Calculated properties

Q: What does PBEsol give for Sr₈BiSb₃O₂ (Amm2) (remark: doubtful: a reported test of magnetic order or of stability may not show what is said of it)?
A: The energy of mixing from Sr4Bi2O and Sr4Sb2O in the I4/mmm structure is -1.065 meV/atom.

Task: estimate the PBEsol+D3(BJ) result for Sr4BiSbO (Cmcm) (remark: doubtful: it includes the strain energy of another functional's geometry).
Answer: energy of mixing from Sr4Bi2O and Sr4Sb2O in the I4/mmm structure 0.953 meV/atom